1. Cl_O defect in a-In-Ga-Zn-O with a cation ratio of In:Ga:Zn = 1:3:2, at an O site originally bonded to Ga at 1.79 Å, Zn at 1.94 Å, Zn at 2.10 Å, In at 2.41 Å: HISS (remark: a learned potential made the glass; not checked against measurements; one site in one model; includes a lasting rearrangement of the glass) incorporation energy of ½Cl2 into the O vacancy (initial charge 0, final charge +1, Fermi energy at the CBM, negative if exothermic) -0.18 eV